Computed values

formula  space group  case  functional  remark  result
wurtzite-type Ga<sub>0.75</sub>Sc<sub>0.25</sub>N with aluminum substituted on 50% of the cation sites  -  cell and ions relaxed to zero stress, one Al<sub>24</sub>Sc<sub>12</sub>Ga<sub>12</sub>N<sub>48</sub> SQS cell, single ferroelectric domain  DFT-LDA  the same calculation in r2SCAN+rVV10 missed its lab check  piezoelectric charge coefficient (d33) 14.7 pm/V; piezoelectric charge coefficient (d31) -5.6 pm/V; piezoelectric charge coefficient (d15) -3.3 pm/V; clamped-film piezoelectric coefficient d33,f along c 8.78 pm/V
amorphous phase of Hf<sub>2</sub>Si<sub>2</sub>O<sub>5</sub>N<sub>2</sub>  -  reaction Hf-O + HF → Hf-F + H-O of one molecule with one Hf-O bond, at one 1.89 Å bond picked as typical, with the attacked Hf bonded to 3 O and 2 N, and the leaving O to 1 Si and 1 Hf at an angle of 157° to the bond  transition-state theory on r2SCAN+rVV10  not checked against measurements; a learned potential made the glass; may be several orders of magnitude too high; the search is unsure in glasses with a metal; the attacked bond doesn't fully break; no tunnelling or back reaction  log10 of the rate constant in s⁻¹ from the pre-reaction complex at 25 °C -3.8; log10 per-bond rate (s⁻¹, equilibrated with 1 bar of gas, 25 °C) -3.8
interstitial H in amorphous In-Ga-Zn oxide (In:Ga:Zn = 1:1:4)  -  156-atom sample no. 4  DD-PBE0  a learned potential made the glass; not checked against measurements  +1/-1 charge-state transition level measured downward from the CBM (each charge at its preferred site, non-hydride configurations excluded at -1) -0.12 eV; thermodynamic (+1/-1) level measured downwards from the conduction band minimum, with the site optimized separately for each charge state 0.39 eV
pristine GaN(10-10)  -  C atom (in C2H5S; bonded to 3 H and C) of reacted EtSH (split into C2H5S (on Ga) and H (on N)), 1.01 nm⁻² coverage  PBEsol ΔSCF on r2SCAN+rVV10 geometries  its lab check passed, but had no case like this; other products may be lower  C 1s XPS peak position on a binding-energy scale zeroed at the adsorbate-free surface's vacuum level and calibrated with one measured line 289.52 eV
gaseous GeH3(NiPr2)  -  name: (diisopropylamino)germane  PBE0-D3(BJ)//ωB97X-D3(BJ)  not checked against measurements  IP_vert 7.57 eV; ionization energy (adiabatic) 7.17 eV
gaseous CF2ICF2I  -  name: tetrafluoro-1,2-diiodoethane  ωB97X-D3(BJ)  -  zero point energy (ZPE) 0.646 eV; lowest harmonic wavenumber ν̃_min 52 1/cm; largest harmonic wavenumber 1269 1/cm
Ga2 Ni1 Y1  Cmcm, #63  r2SCAN-optimized geometry with lattice parameters a < c < b  r2SCAN with spin–orbit coupling  -  ρ₀λ product along a (constant mean free path approximation) 11.8 ×10⁻¹⁶ Ω m²; ρ₀λ product along b (constant mean free path approximation) 21.6 ×10⁻¹⁶ Ω m²; product of bulk resistivity and electron mean free path for current along c, with constant mean free path 25.8 ×10⁻¹⁶ Ω m²; ρ<sub>0λ</sub> from the directionally averaged conductivity in the constant-mean-free-path approximation 17.7 ×10⁻¹⁶ Ω m²
acac adsorbed on Si-terminated NiSi2(111)  -  acac: acetylacetonate  RPBE//rev-vdW-DF2  the same calculation in rev-vdW-DF2 missed its lab check  ΔE<sub>form</sub> with CH<sub>4</sub>, H<sub>2</sub>O and H<sub>2</sub> gases as the energy reference 5.88 eV
baddeleyite-type HfO<sub>2</sub>  -  defect pair of a C-on-O substitution and a S-on-O substitution, C1-symmetric defect at the 3-fold O site, q = +4  PBEsol at r2SCAN's lattice  -  interatomic distance d_C–O from the defect C, averaged over 2 adjacent O atoms 1.322 angstrom
SiH<sub>2</sub>N(CH<sub>3</sub>)<sub>2</sub> + NH<sub>3</sub> abstraction channel of the gas-phase SiH<sub>3</sub>N(CH<sub>3</sub>)<sub>2</sub> + NH<sub>2</sub> reaction  -  -  ωB97X-D3(BJ)  -  N–H internuclear separation for the new bond in the second-listed product 1.01 angstrom; Mayer bond order between the newly bonded N and H atoms in the second product 1.00; charge on the nitrogen centre in the second product by Hirshfeld partitioning -0.33 e
electron-impact fragmentation of HfF<sub>2</sub>(NH<sub>3</sub>) gas into the cation HfF(NH<sub>3</sub>)⁺ and the atomic anion F⁻  -  -  B2GP-PLYP-D3(BJ)//ωB97X-D3(BJ)  not checked against measurements; the spin-orbit correction may lower a closed shell slightly too much  thermochemical reaction threshold ΔE(0 K) 9.29 eV
Al3 Sc1  -  (132)-oriented surface, L12 structure, unreconstructed, vicinal to (111), second lowest-energy edge termination in PBEsol at midway chemical potentials, whose least coordinated atom is Al with 6 neighbours, with 0.33 fewer Sc atoms per period than the crystal and its terraces would have  LDA on rescaled PBEsol geometries  not checked against measurements  vacuum work function 4.52 eV
gas-phase reaction AlHMe2 + HF → AlHMeF + CH4  -  -  transition-state theory on r2SCAN-D4//PBE0-D3(BJ)  not checked against measurements; the reactants first form a complex; the barrier from the reactants' complex may be much higher; at the collision or kT/h limit  log10 of the reaction frequency per molecule (s⁻¹) in 100 Pa of co-reactant at 200 °C 7.0
Si<sub>44</sub>N<sub>62</sub>H<sub>26</sub> model of a-SiN:H with 20% hydrogen content  -  one CH4 molecule, most stable site in a single supercell, center 3.08 Å from the nearest unperturbed host atom, shortest guest–host distance d(H–H) = 2.53 Å, static  r2SCAN+rVV10  the glass is a bond-switching model  total Bader charge of the molecule -0.01 e; longest intramolecular bond length 1.094 angstrom; largest shift in position of a host atom 0.03 angstrom; glass strain energy 0.00 eV
single ruthenium atom substituted into the rhodium lattice 5.2 Å beneath the (110) face  -  -  rev-vdW-DF2  -  Δz of Ru from the topmost clean-surface atoms (positive outward) -5.23 angstrom; displacement Δr of Ru from its nominal lattice site 0.00 angstrom; shortest d(Ru–Rh) 2.62 angstrom; Bader effective charge of Ru 0.23 e; maximum atomic displacement d<sub>max</sub> in the host 0.02 angstrom
gaseous HfEt(NMe2)3  -  name: tris(dimethylamido)(ethyl)hafnium  ωB97M-V//ωB97X-D3(BJ)  -  energy change on relaxation and rearrangement of the cation after vertical ionization -0.76 eV